1. reaction Ni(iPr-dad)2(g) + 3 Al(N(CH3)2)3(g) → NiAl3(s) + 3 HN(CH3)2(g) + 6 CH3CCH(g) + 10 HCN(g) + 31/2 H2(g), iPr-dad: 1,4-diisopropyl-1,4-diazabutadiene: ωB97M(2) with measured sublimation enthalpies and rev-vdW-DF2's formation energy of the solid (remark: the same calculation in ωB97M-V missed its lab check) reaction enthalpy at 298 K 28.67 eV
2. the reaction Ru(EtCp)2(g) + 37 O3(g) → Ru(s) + 14 CO2(g) + 37 O2(g) + 9 H2O(g): ωB97M(2) with measured sublimation enthalpies (remark: the same calculation in ωB97M-V missed its lab check) reaction enthalpy at 298 K -147.41 eV
3. reaction Ru(acac)3(g) + SiCl4(g) + 25/2 H2(g) → RuSi(s) + 15/2 C2H4(g) + 4 HCl(g) + 6 H2O(g), acac: acetylacetonate: ωB97M-V with measured sublimation enthalpies and rev-vdW-DF2's formation energy of the solid (remark: this method missed its lab check) reaction enthalpy at 298 K 1.75 eV
4. reaction Rh(CH2CHCHCH2)Cp(g) + 18 HCOOH(g) → Rh(s) + 27 CO(g) + 29/2 H2(g) + 9 H2O(g): CCSD(T) with measured sublimation enthalpies reaction enthalpy at 298 K 13.70 eV
5. reaction MoO2I2(g) + 2 N2H4(g) → Mo(s) + 2 H2(g) + 2 N2(g) + 2 H2O(g) + 2 I(g): ωB97M(2) with measured sublimation enthalpies (remark: the same calculation in ωB97M-V missed its lab check) reaction enthalpy at 298 K 0.36 eV
6. reaction Ti(CH3)Cl3(g) + 4 SiH2I2(g) → TiSi2(s) + 3/2 SiCl2(g) + 1/2 SiI2(g) + CH4(g) + 7 HI(g): ωB97M-V with measured sublimation enthalpies and rev-vdW-DF2's formation energy of the solid (remark: this method missed its lab check) reaction enthalpy at 298 K 5.03 eV
7. Ni(PF3)4(g) + 2 SiH3CH3(g) → NiSi2(s) + 4 PF3(g) + 2 H2(g) + 2 CH4(g): CCSD(T) with measured sublimation enthalpies and rev-vdW-DF2's formation energy of the solid reaction enthalpy at 298 K -0.13 eV
8. reaction 3 Ir(C2H4)2Cp(g) + 10 SiH3Cl(g) → Ir3Si5(s) + 3 CpH(g) + 5 SiCl2(g) + 6 C2H4(g) + 27/2 H2(g): CCSD(T) with measured sublimation enthalpies and rev-vdW-DF2's formation energy of the solid reaction enthalpy at 298 K 1.93 eV
9. the reaction Co(CO)4(g) + 2 SiH3N(CH3)2(g) → CoSi2(s) + 2 CH3NCH2(g) + 4 CO(g) + 4 H2(g): ωB97M-V with measured sublimation enthalpies and rev-vdW-DF2's formation energy of the solid (remark: this method missed its lab check) reaction enthalpy at 298 K 1.16 eV
10. reaction Ti(C6H6)2(g) + 6 AlH(CH3)2(g) → TiAl(s) + 5 Al(CH3)3(g) + 3/2 C6H6(g): ωB97M(2) with measured sublimation enthalpies and rev-vdW-DF2's formation energy of the solid (remark: the same calculation in ωB97M-V missed its lab check) reaction enthalpy at 298 K -4.47 eV
11. reaction Nb(CH3O)5(g) + 2 SiH2Cl2(g) → NbSi2(s) + 5 HCHO(g) + 5/2 H2(g) + 4 HCl(g): CCSD(T) with measured sublimation enthalpies and rev-vdW-DF2's formation energy of the solid reaction enthalpy at 298 K 8.60 eV
12. reaction of IrF6 gas with 3 HCHO gas to form solid iridium, 3 CO(g) and 6 HF(g): CCSD(T) with measured sublimation enthalpies reaction enthalpy at 298 K -7.95 eV
13. the reaction MoO2Cl2(g) + 5 SiH2I2(g) → MoSi2(s) + SiCl2(g) + 2 SiO(g) + 5 H2(g) + 10 I(g): CCSD(T) with measured sublimation enthalpies and rev-vdW-DF2's formation energy of the solid reaction enthalpy at 298 K 17.40 eV
14. reaction Ir(CH2CHCH2)(CO)3(g) + AlI3(g) + 1/2 H2(g) → IrAl(s) + CH3CHCH2(g) + 3 CO(g) + 3/2 I2(g): ωB97M(2) with measured sublimation enthalpies and rev-vdW-DF2's formation energy of the solid (remark: the same calculation in ωB97M-V missed its lab check) reaction enthalpy at 298 K 2.72 eV
15. formation of solid PtSi from gaseous Pt(PF3)4 and SiH4 with release of 4 PF3(g) and 2 H2(g): ωB97M(2) with measured sublimation enthalpies and rev-vdW-DF2's formation energy of the solid (remark: the same calculation in ωB97M-V missed its lab check) reaction enthalpy at 298 K 0.43 eV
16. reaction 3 Ni(CH2CHCH2)Cp(g) + 1/2 [AlCl3]2(g) + 9/10 H2(g) → Ni3Al(s) + 24/5 CpH(g) + 3 HCl(g): CCSD(T) with measured sublimation enthalpies and rev-vdW-DF2's formation energy of the solid reaction enthalpy at 298 K 2.54 eV